Calculated properties

1T-Nb₂CS₂ in P3̄m1, No. 164 by vdW-DF3-opt2 -> formation energy -1.00 eV per atom